Task: estimate the DFT (PBEsol) result for Ta on W's site at the 1/2⟨111⟩ edge dislocation in W (space group Im-3m) (1/2⟨111⟩(110) slip system, dislocation line along ⟨112⟩, one defect every 7.7 Å along the dislocation).
Answer: distance between Ta and its closest neighboring atom in the bulk 2.75 angstrom and Löwdin atomic charge on Ta (bulk) 0.07 e

Task: estimate the DFT (PBEsol) result for Ta on Rh's site at the 1/2⟨110⟩ 60° dislocation in Rh (space group Fm-3m) (Burgers vector 1/2⟨110⟩, line along ⟨110⟩, glide plane (111), one defect per 8.0 Å of line).
Answer: dNN(Ta) at the dislocation core 2.64 angstrom, Loewdin partial charge of the tantalum atom at the dislocation core 0.27 e, distance from the dislocation core center to the most stable site 4.9 angstrom and excess Voronoi volume of the lowest-energy site, evaluated in the undecorated dislocation core 4.4 %